When Ge2TaZn (space group No. 129) is calculated with HSE06, the calculated band-gap energy is 0.00 eV.

We ran MACE-MPA-0 (machine-learned potential) on InOScY2 (space group No. 123) (remark: without LO-TO splitting) and found that its top zone-centre optical mode is 335 cm^-1.

We ran PET-OMAD-S (machine-learned potential) on TiNbWN3 (space group Cm) and found that its enthalpy of formation is -1.27 eV/atom.

When Bi2In4Sr (space group No. 12) (fixed BaIn4Bi2 cell) is calculated with HSEsol+SOC, the density of states N(E) averaged over approximately E_F ± 0.2 eV is 0.475 states/eV per atom.

We ran r2SCAN on BiRb2Te4Y (space group No. 10) and found that its lowest optical phonon frequency at Γ (imaginary shown as negative) is 37.70 cm^-1, its average high-frequency dielectric constant is 7.392 and its long-wavelength index of refraction (isotropic average) is 2.719.

When BiCd2P3Si2 (space group No. 5) is calculated with PBEsol, the volume per atom is 23.4 A^3/atom.

When C3GeSi5Sn3 (space group No. 8) (biaxial ε_∥ = -3%, (001) plane) is calculated with PET-OMAD-S (machine-learned potential), the volume per atom is 17.2 A^3/atom.

When InRhZr4 (space group No. 123) is calculated with vdW-DF3-opt2, the density of states N(E) averaged over approximately E_F ± 0.2 eV is 0.769 states/eV per atom.